rhombohedral CaHgO2 in #166 by HSEsol → calculated least direct gap 4.15 eV, density 6.73 g/cm³, energy above competing phases -113 meV/atom
orthorhombic BiCuS2 in #62 by DFT-HSE06 → calculated least direct gap 1.47 eV; vs measured: band gap 1.65 eV
KNaIn2Te4 in I-4 by DFT-HSE06 → calculated least direct gap 2.01 eV, density 4.13 g/cm³, energy above competing phases 33 meV/atom
orthorhombic Rb2Ni3Se4 in #70 by DFT-HSE06 → calculated least direct gap 2.07 eV
PdICl in Pc by DFT-HSE06 → calculated least direct gap 1.79 eV
cubic MgNb2N4 in #227 by DFT-r2SCAN → calculated least direct gap 0.37 eV
B-type Dy2O3 by DFT-r2SCAN (remark: 4f levels left out) → calculated least direct gap 4.77 eV; vs measured: Dy2O3 (Ia-3): band gap 5.0 eV
orthorhombic K2Si2O5 in #66 by DFT-r2SCAN → calculated least direct gap 4.92 eV
trigonal CdPbPo2 in #156 by DFT-HSE06 → calculated least direct gap 1.12 eV
Ag2CdSnS4 in Pc by DFT-HSE06 → calculated least direct gap 1.58 eV
orthorhombic NbO2F in #38 by DFT-HSE06 → calculated least direct gap 4.51 eV; vs measured: NbO2F (ReO3 type, Pm-3m): optical gap 3.1 eV (diffuse reflectance)
triclinic Cs4Na2Tl2Pb7 in #1 by DFT-HSE06 → calculated least direct gap 1.14 eV